First-principles data

- ZnInGaO4 [R3m], lithium substituting for gallium (Li_Ga), ordered cell, defect charge -2, defect density 1e20 cm⁻³, scattering by free carriers not included: r²SCAN + T-matrix and Boltzmann transport (remark: this method missed its lab check on dopants that give free carriers; the real, disordered material conducts heat much less well) mean phonon-defect scattering rate from the mass change alone (0.5 THz) 0.0045 ns⁻¹, mean phonon-defect scattering rate from the mass change alone (1 THz) 0.067 ns⁻¹, mean phonon-defect scattering rate from the mass change alone (1.5 THz) 0.33 ns⁻¹, mean phonon-defect scattering rate from the mass change alone (2 THz) 0.90 ns⁻¹, mean phonon-defect scattering rate from the mass change alone (3 THz) 1.5 ns⁻¹, mean phonon-defect scattering rate from the mass change alone (4 THz) 4.2 ns⁻¹
- polar Pca2₁ phase of ZrO2 with 6.25 cat.% Gd and compensating vacancies on 1.56% of O sites, film orientation (111), -1% biaxial strain, single quasi-random Zr30Gd2O63 supercell, lowest unconstrained path located for switching 32 formula units: HSE06 on r²SCAN+rVV10 geometries (remark: 4f levels left out) theoretical band gap (at the transition state) 5.40 eV
- β-Si3N4(0001) functionalized with NH2 at 6.0/nm² and NH at 6.0/nm², band of the torsion of NH2 bonded to Mo (one mode per cell) at the reacting site after the step N-MoCl4* + NH3 → N-MoCl3(NH2)* + HCl (earlier: MoCl5 binds at N-H and loses Cl as HCl; one surface proton had also moved), lateral cell size 1.5 nm²: rev-vdW-DF2 (remark: such values missed their lab check in r2SCAN+rVV10; the product may have lower forms; less sure, as it couples to atoms that were held) harmonic wavenumber 514 cm-1
- gas-phase reaction NO → N + O: ωB97M-V//PBE0-D3(BJ) (remark: not checked against measurements; unsure, as CCSD(T) disagrees) reaction enthalpy at 298 K 637.2 kJ/mol
- bare Ru(0001) surface, reaction HfCp(NMe2)3 → C11H22HfN3* + H* (by C-H scission; HfCp(NMe2)3 = (cyclopentadienyl)tris(dimethylamido)hafnium) at a full inhibitor layer of methanesulfonic acid (bound by MeSO3H → CH3SO3* + ½ H2; 5.7 per nm²), lateral cell area: 1.57 nm²: rev-vdW-DF2//r²SCAN+rVV10 (remark: not checked against measurements; a product has no bond to the surface, and might desorb; includes a rearrangement of the surface; the inhibitors move aside, over an unknown barrier) reaction energy (from the separated reactants to the adsorbed products) -0.74 eV
- the fcc Cu(001) / Al-terminated CsCl-type NiAl(001) junction, listed from the bottom up, matched at 5:4 surface cells, strained by up to 0.7%, each crystal's close-packed rows turned from the last one's by 27°: r2SCAN (remark: this method missed its lab check; an idealized interface) work of adhesion (between the lower Cu and the upper NiAl) 2.87 J/m²
- interstitial H in amorphous In-Ga-Zn oxide (In:Ga:Zn = 2:3:1), 174-atom sample no. 1, Fermi level at the conduction band minimum, against ½H2: HSE06 (relaxed in HSE06) (remark: a learned potential made the glass; the activation energy is too high, to judge by measurements) lowest formation energy plus long-range migration barrier (charge +1) 0.57 eV
- Ta single atom on a free-standing 1H-WS2 monolayer with a single O-for-S substitution in the top S layer: HSE06+rVV10 on r²SCAN+rVV10 geometries (remark: the same calculation in r2SCAN+rVV10 missed its lab check) energy relative to the free atom (at the transition state for passing through) -0.75 eV, energy relative to an adatom on the pristine sheet (at the transition state for passing through) 1.42 eV
- 3C-SiC [F-43m], boron substituting for carbon (B_C), global-minimum configuration found for each charge state: r2SCAN (remark: the spin is unsure; not checked against measurements) lowest principal value of the elastic dipole (positive if it expands the crystal) (charge +1, Fermi level at the valence band top) 3.9 eV, middle principal value of the elastic dipole (positive if it expands the crystal) (charge +1, Fermi level at the valence band top) 3.9 eV, highest principal value of the elastic dipole (positive if it expands the crystal) (charge +1, Fermi level at the valence band top) 12.3 eV
- hydrolysis of the Zr–N bond by liquid water in the ZrF3-NHZr(OH)3 cluster model of an oxidized zirconium nitride surface, +3 explicit H2O, pure H2O, hydrolysis: ωB97M-V/C-PCM//B3LYP-D4 (remark: this method missed its lab check; includes the metal's uptake of water; the metal may hold too few waters; forms with a further bridge, which can be much lower, were left out) Gibbs energy of the reactant complex relative to the separated reactants (25 °C) -222.4 kJ/mol, Gibbs energy of the transition state relative to the separated reactants (Zr-N breaks, 25 °C) -121.5 kJ/mol, Gibbs energy of the product complex relative to the separated reactants (25 °C) -249.3 kJ/mol
- MgO, phosphorus substituting for oxygen (P_O), net spin moment: 0 μB for charge +5, 1 μB for charge +4: r²SCAN + one-dimensional multiphonon theory with HSE06 coupling (remark: it has rearranged away from the named sites; one charge is never the lowest (negative U); an unsure charge correction; the carrier changes its orbital on the way; one vibration describes it poorly; from an extrapolated curve; other routes probably dominate; depends on where the coupling is taken; such values missed their lab check badly, and real capture can be far faster) direct multiphonon capture cross-section at 300 K (electron capture at charge +5) 2.2e-22 cm²
- (0001)-oriented wurtzite AlN between shorted (001)-oriented iridium electrodes, 8-cation-layer monodomain film, abrupt interfaces, face-centered cubic iridium strained to match, polarization pointing from the first layer to the last: r²SCAN+rVV10 (remark: not checked against measurements) mean cation Bader charge in cation plane 7 2.39 e, mean cation Bader charge in cation plane 8 2.32 e
- Rb–In pair (neutral atoms, isolated), energies in the center-of-mass system, collision at zero impact parameter, lowest state found: scalar-relativistic ωB97M-V (remark: not checked against measurements) distance of closest approach (at 1 eV) 2.494 Å, distance of closest approach (at 3 eV) 2.212 Å, distance of closest approach (at 10 eV) 1.852 Å, distance of closest approach (at 30 eV) 1.526 Å, distance of closest approach (at 100 eV) 1.192 Å, distance of closest approach (at 300 eV) 0.929 Å
- gaseous PHF2, name: difluorophosphine: B2GP-PLYP-D3(BJ)//ωB97X-D3(BJ) (remark: not checked against measurements) adiabatic ionization energy 10.23 eV
- hydroxylated (101) face of α-cristobalite SiO2 with 4.9 OH nm⁻² present as single silanols, band of the Si-O stretch of OH bonded to Hf and Si (mixed with the motion of the slab's own bonds; one mode per cell) at the reacting site after the step O-H* + Hf(OMe)4 → O-Hf(OMe)3* + MeOH, lateral cell size 1.6 nm²: r²SCAN+rVV10 (remark: the product may have lower forms) mean length of the stretching bonds 1.665 Å, Cartesian force constant between the bond's two atoms (along the bond) 20.2 eV/Å², share of the named motion in the band 67 %
- gas-phase reaction Al(N(CH3)2)Br2 → AlHBr2 + CH3NCH2: optB88-vdW//PBE0-D3(BJ) (remark: the same calculation in ωB97M-V missed its lab check on main-group barriers; the saddle lies below the separated products) activation enthalpy at 298 K (one step) 144.6 kJ/mol
- the reaction Ru(C2H4)F4* → RuF4* + C2H4* on Al-terminated RuAl(100): harmonic transition-state theory on RPBE//rev-vdW-DF2 (remark: only an estimate, as no saddle converged) log10 of the forward rate constant in s⁻¹ (200 °C) 7.0, log10 of the forward rate constant in s⁻¹ (300 °C) 8.4, log10 of the forward rate constant in s⁻¹ (400 °C) 9.5, log10 of the backward rate constant in s⁻¹ (300 °C, per site at unit coverages) 9.8
- cyclo[CCCHCHCH] adsorbed on Al/Co-terminated CoAl(110): optB88-vdW//rev-vdW-DF2 (remark: the same calculation in rev-vdW-DF2 missed its lab check) formation energy (against CH4(g) and H2(g)) 5.86 eV
- extra Ba atom in organosilicate glass (SiCOH), CH2 bridge fraction 25%, charge state 0, ground-state site in each structural model, averaged over models: DD-PBE0 on r²SCAN geometries (remark: not checked against measurements; the glass is a bond-switching model) solution energy (against a free Ba atom) -1.72 eV
- ISF in Ga0.5Al0.5Sb (zinc blende, random alloy, (111) fault plane), in the absence of segregation: HSE06 on r²SCAN geometries (remark: the same calculation in r2SCAN missed its lab check) fault energy 33.3 mJ/m²
- reaction Co(Cp)* → Co* + (Cp)* on Co(0001): r²SCAN+rVV10//rev-vdW-DF2 (remark: the same calculation in rev-vdW-DF2 missed its lab check; the saddle has no imaginary mode on a rigid slab) activation barrier from the adsorbed reactant 0.55 eV
- 4-layer WS2 with AbA BcB CaC BcB stacking, stacking written from the bottom layer up, anion sites capitalized: r²SCAN+rVV10 (remark: not checked against measurements) mean electrostatic potential at layer 2's atoms minus layer 1's (from the bottom) -46.5 mV, electron transfer upward from layer 1 to layer 2 1.60 ×10¹² cm⁻², mean electrostatic potential at layer 3's atoms minus layer 2's (from the bottom) -54.3 mV, electron transfer upward from layer 2 to layer 3 1.70 ×10¹² cm⁻², mean electrostatic potential at layer 4's atoms minus layer 3's (from the bottom) 46.0 mV, electron transfer upward from layer 3 to layer 4 -1.62 ×10¹² cm⁻²
- missing oxygen atom near the interface of o-Hf0.5Zr0.5O2(100) on a-SiO2, 5.9 Å into the orthorhombic Hf0.5Zr0.5O2 from interface 1, total charge +1, reaction: H in the O vacancy → the vacancy + H on a nearby anion: r²SCAN + harmonic transition-state theory (remark: one path at one site in one model; only H's modes are counted, with one too many at the saddle; no tunnelling; not checked against measurements) kinetic isotope effect on the forward rate, hydrogen over deuterium (at 125 °C) 0.8, kinetic isotope effect on the forward rate, hydrogen over deuterium (at 400 °C) 0.9
- reaction CuCl(NH3)(g) + e⁻ → CuCl⁻(g) + NH3(g): ωB97M-V//ωB97X-D3(BJ) (remark: not checked against measurements) thermochemical threshold energy at 0 K 0.45 eV